Computed values

formula  space group  functional  shear modulus [GPa]  Young's modulus [GPa]  Poisson ratio  density [g/cm³]  hydrostatic bulk modulus [GPa]  universal anisotropy index
orthorhombic ordered Sn0.5Ge0.5Se  Pmn21  r2SCAN+rVV10  20.1  49.3  0.23  5.72  28.0  1.5
rhombohedral CoMn3V2Si2  R3m  DFT-r2SCAN  165  411  0.25  7.23  271  0.00